Simulation summary

A (11-20)-oriented surface of trigonal Fe₃Co₂Ni (P-3m1, No. 164) (6.0 Å thick layer) was studied in MEAM (force field), where its surface energy equals 2.23 J/m2. Within HSE, a sheet of rhombohedral BiSbSe₃ (R3m, No. 160) (2L) (remark: doubtful) is found to have an ionization energy of 5.67 eV. A neutral Al-on-Ga antisite (site 2 of 2) in monoclinic Ga₂AlBN₄ (Pm, No. 6) (vs. pure elements, 32 atoms/cell) was studied in DFT-LDA (remark: doubtful: it includes the strain energy of another functional's geometry), where its formation energy equals -1.86 eV. Within HSE, hexagonal GeO₂ (P6₄22, No. 181) is found to have a calculated band gap of 4.92 eV. In experiments on GeO2 (amorphous), the optical gap is 5.63 eV. Within PBE0@PBE, a (110)-oriented surface of tetragonal BaSrO₂ (P4/mmm, No. 123) (8.0 Å thick layer) is found to have a calculated band gap of 3.83 eV. Within DFT-LDA, a (110)-oriented surface of tetragonal ZrTi₂N₃ (I4/mmm, No. 139) (8.7 Å thick layer) is found to have a density of states within about 0.2 eV of the Fermi level of 0.493 states/eV per atom. Within DFT-LDA, a neutral Mo-on-W antisite in monoclinic WMoSe₄ (C2/m, No. 12) (vs. pure elements, 24 atoms/cell) (remark: doubtful: it includes the strain energy of another functional's geometry) is found to have a formation energy of -0.36 eV. Within GGA-PBE, the (100) surface of BaSrCuO3 (C2/m) (19.5 Å film) (remark: doubtful) is found to have a work function of 1.98 eV. Within DFT-LDA, a sheet of BiTeI (P3m1) (2 layers) (remark: doubtful) is found to have an ionization energy of 5.94 eV. A (11-20)-oriented surface of rhombohedral PbSnSTe (R3m, No. 160) (6.5 Å thick layer) was studied in r²SCAN+rVV10 (remark: doubtful: it includes the strain energy of another functional's geometry), where its surface energy equals 0.52 J/m2. A (11-20)-oriented surface of wurtzite CuCl (5.7 Å thick layer) was studied in PBE+D3(BJ) (remark: doubtful: it includes the strain energy of another functional's geometry), where its surface energy equals 0.14 J/m2. Within RPBE, a (010)-oriented surface of orthorhombic Cs₂ZrPAs (Immm, No. 71) (8.0 Å thick layer) (remark: doubtful: it includes the strain energy of another functional's geometry) is found to have a surface energy of 0.22 J/m2. Within GGA-PBE, CuGaSSe (P3m1) is found to have a density of states within about 0.2 eV of the Fermi level of 0.252 states/eV per atom and a mean Fermi velocity of 2.347 10⁵ m/s. Within MACE-MPA-0 (machine-learned potential), SrCaHfGeO6 (F-43m) is found to have a highest zone-centre vibration of the computed cell of 813.6 cm⁻¹. Within GGA-PBE, a (001)-oriented surface of monoclinic Ni₃In₂Bi₂ (C2/m, No. 12) (15.7 Å thick layer) is found to have a density of states within about 0.2 eV of the Fermi level of 0.534 states/eV per atom. A sheet of 3R-MoS2 (R3m) (2 layers) was studied in non-SCC DFTB+LJ (tight binding), where its calculated smallest direct gap equals 2.200 eV.